Simulation summary

Sc2GaN3 (space group Immm) (-1.2% biaxial strain in the (001) plane) was studied in CHGNet 0.3.0 (machine-learned potential), where its volume equals 10.8 Å³/atom.
Within HSE06 hybrid DFT, Ge11Sn5 (space group P3m1) is found to have a density of states within about 0.4 eV of the Fermi level of 0.094 states/eV per atom.